Simulation summary

Calculations on HZO (HfZrO4) (P-4m2, #115) (-1.6% [110] uniaxial strain) with PBEsol yield a lattice constant a of 3.548 Å, a lattice constant c of 5.170 Å, a density of 8.516 g/cm³, a mean distance to the nearest neighbour of 2.061 Å, a shortest distance from Zr to its first shell of neighbours of 2.066 Å and a longest distance from Zr to its first shell of neighbours of 2.066 Å.

In experiments on unstrained La2O3 (P-3m1), a = 3.938, c = 6.136 Å (298 K). In experiments on unstrained La2O3 (hexagonal, P-3m1), the density is 6.51 g/cm³ (X-ray). Calculations on A-type lanthanum oxide (under biaxial strain of +3% in the (0001) plane) with PBE yield a lattice constant a of 4.056 Å, a lattice constant c of 5.957 Å, a density of 6.376 g/cm³, a mean distance to the nearest neighbour of 2.473 Å, a shortest distance from O to its first shell of neighbours of 2.401 Å and a longest distance from O to its first shell of neighbours of 2.764 Å.

With r2SCAN, we obtain for Hf5ZrN6 (P-6m2, #187) (under biaxial strain of -1% in the (0001) plane) a lattice constant a of 3.111 Å, a lattice constant c of 16.35 Å, a density of 12.94 g/cm³, a mean distance to the nearest neighbour of 2.249 Å, a shortest distance from N to its first shell of neighbours of 2.240 Å and a longest distance from N to its first shell of neighbours of 2.280 Å.

Calculations on Zr2Nb2WC5 (R-3m, #166) with PBE yield a lattice constant a of 3.218 Å, a lattice constant c of 39.28 Å, a density of 8.659 g/cm³ and a mean distance to the nearest neighbour of 2.255 Å.

With PBE+D3(BJ), we obtain for VW2NbS8 (Pmm2, #25) (under biaxial strain of +1.6% in the (010) plane) a lattice constant a of 3.242 Å, a lattice constant b of 11.89 Å, a lattice constant c of 5.608 Å, a density of 5.898 g/cm³, a mean distance to the nearest neighbour of 2.406 Å and a shortest distance from S to its first shell of neighbours of 2.375 Å.

Calculations on In3AuSn (Cm, #8) (-1% [010] uniaxial strain) with PBE yield a lattice constant a of 6.687 Å, a lattice constant b of 3.679 Å, a lattice constant c of 10.99 Å, a density of 8.320 g/cm³, a mean distance to the nearest neighbour of 2.970 Å and a shortest distance from In to its first shell of neighbours of 2.841 Å.

With PBEsol, we obtain for VTiSiN (R3m, #160) (at 1.5 GPa) a lattice constant a of 2.916 Å, a lattice constant c of 18.94 Å, a density of 5.035 g/cm³, a mean distance to the nearest neighbour of 2.155 Å and a mean distance from the Ti site to its 3 nearest neighbours of 2.033 Å.

Experiment gives Ag (Fm-3m) a = 4.085 Å and a density of 10.49 g/cm³ (cubic). Calculations on silver (Ag) (Fm-3m, #225) with LDA yield a lattice constant a of 4.002 Å, a density of 11.18 g/cm³ and a mean distance to the nearest neighbour of 2.829 Å.

With PBE, we obtain for Sn3SiGe4 (P3m1, #156) (under biaxial strain of +1.5% in the (0001) plane) a lattice constant a of 4.341 Å, a lattice constant c of 14.00 Å, a density of 4.905 g/cm³, a mean distance to the nearest neighbour of 2.603 Å, a shortest distance from Sn to its first shell of neighbours of 2.621 Å and a longest distance from Sn to its first shell of neighbours of 2.715 Å.

Measurements on unstrained HfC (Fm-3m) find a density of 12.65 g/cm³ (ceramic). Calculations on hafnium carbide (HfC) (R3m, #160) (under biaxial strain of +1.2% in the (11-20) plane) with PBEsol yield a lattice constant a of 3.620 Å, a lattice constant c of 91.79 Å, a density of 10.16 g/cm³, a mean distance to the nearest neighbour of 2.154 Å, a shortest distance from C to its first shell of neighbours of 2.130 Å and a longest distance from C to its first shell of neighbours of 2.192 Å.

With PBEsol, we obtain for Co3Pt2Cu3 (P-4m2, #115) (+1.5% [001] uniaxial strain) a lattice constant a of 3.621 Å, a lattice constant c of 7.381 Å, a density of 13.00 g/cm³, a mean distance to the nearest neighbour of 2.556 Å, a shortest distance from Pt to its first shell of neighbours of 2.552 Å and a longest distance from Pt to its first shell of neighbours of 2.619 Å.

With PBEsol, we obtain for CdZnSe2 (R3m, #160) (under biaxial strain of +3% in the (0001) plane) a lattice constant a of 4.256 Å, a lattice constant c of 19.99 Å, a density of 5.334 g/cm³, a mean distance to the nearest neighbour of 2.512 Å, a shortest distance from Zn to its first shell of neighbours of 2.438 Å and a longest distance from Zn to its first shell of neighbours of 2.546 Å.

With PBEsol, we obtain for AlGe2TaO6 (Fm-3m, #225) a lattice constant a of 7.654 Å, a density of 6.654 g/cm³, a mean distance to the nearest neighbour of 2.043 Å, a shortest distance from Al to its first shell of neighbours of 1.866 Å and a longest distance from Al to its first shell of neighbours of 1.866 Å.

With PBEsol, we obtain for Be2ZnCdO4 (Pm, #6) a lattice constant a of 4.710 Å, a lattice constant b of 2.932 Å, a lattice constant c of 5.657 Å, a density of 5.523 g/cm³, a mean distance to the nearest neighbour of 1.747 Å and a β of the conventional cell of 90.76 °.

With PBE, we obtain for Li2TaNbO6 (R3, #146) a lattice constant a of 5.250 Å, a lattice constant c of 14.45 Å, a density of 5.541 g/cm³, a mean distance to the nearest neighbour of 1.960 Å, a shortest distance from O to its first shell of neighbours of 1.901 Å and a longest distance from O to its first shell of neighbours of 2.337 Å.

In the lab, unstrained SiC (2H wurtzite, P63mc) shows a density of 3.2 g/cm³ (single crystal, X-ray density, X-ray diffraction). In the lab, unstrained SiC (2H, P63mc) shows a = 3.076, c = 5.048 Å. Calculations on 2H-SiC (P63mc) (+2% biaxial strain in the (0001) plane) with PBEsol yield a lattice constant a of 3.139 Å, a lattice constant c of 5.031 Å, a density of 3.102 g/cm³, a mean distance to the nearest neighbour of 1.903 Å, a shortest distance from Si to its first shell of neighbours of 1.903 Å and a longest distance from Si to its first shell of neighbours of 1.913 Å.